DFT results

K3F2Br (Immm), Te substituting for Br, 1 in 5
functional: DFT-HSE06
a-axis lattice constant: 4.375 Å
unit-cell parameter b: 5.319 Å
lattice parameter c: 13.66 Å
⟨dNN⟩ (dopant site, 8-fold coordination): 3.585 Å
per-atom volume change ΔV/V0: 2.185 %

ThFe2Si2 (I4/mmm), (100)-oriented surface, d_slab = 8.0 Å
functional: DFT-r2SCAN
remark: doubtful: a missing or small moment may come from starting with too little spin, or none
DOS within ~0.2 eV of EF: 0.832 states/eV per atom

In2Ga3Al3P8 (Pm), lead atom occupying an aluminum lattice site (PbAl) (site 2 of 3), 1/6 substitution
functional: DFT-HSE06
computed width of the largest electronic gap close to EF: 0.645 eV
computed occupied-unoccupied gap: 0.000 eV

In2Ga2AlN5 (C2)
functional: DFT-PBEsol
remark: doubtful
total (electronic + ionic) dielectric constant: 11.7

V5Pd7 (C2/m), neutral vanadium vacancy (Vac_V) (next to 8 Pd and 4 V), supercell of 36 atoms
functional: DFT-PBEsol
average outward displacement of the defect's nearest neighbors: -0.013 Å
largest displacement of a host atom: 0.089 Å

K2Na2ThO4 (C2/m), calcium atom occupying a potassium lattice site (CaK), 1/6 substitution
functional: r2SCAN+D4
computed width of the largest electronic gap close to EF: 1.720 eV
computed occupied-unoccupied gap: 0.123 eV

CdSn3Te4 (P4/mmm), (110)-oriented surface, d_slab = 12.4 Å
functional: DFT-HSE06
remark: doubtful
electron affinity (EA): 4.10 eV

TaNb7 (I4/mmm), neutral interstitial nitrogen atom (N_i), Ta-rich limit, 32-atom supercell
functional: DFT (LDA)
remark: doubtful: it includes the strain energy of another functional's geometry
defect formation energy: -3.73 eV

Hf3Ti4N7 (R-3m), hydrogen atom occupying a nitrogen lattice site (HN) (site 4 of 4), 4.76% H substitution
functional: DFT-r2SCAN
a-axis lattice constant: 3.091 Å
lattice parameter c: 52.83 Å
⟨dNN⟩ (dopant site, 6-fold coordination): 2.250 Å
per-atom volume change ΔV/V0: -0.259 %

ScCuOS (R-3m)
functional: DFT-HSE06
computed width of the largest electronic gap close to EF: 2.320 eV
computed occupied-unoccupied gap: 2.320 eV

Rb4AuICl2 (P2/m), neutral I vacancy, 32-atom cell, from the pure elements
functional: PET-OMat-S+D3(BJ) (machine-learned potential)
defect formation energy: 3.64 eV

KAuTe (P63/mmc)
functional: DFT-r2SCAN
heat of formation: -0.76 eV atom⁻¹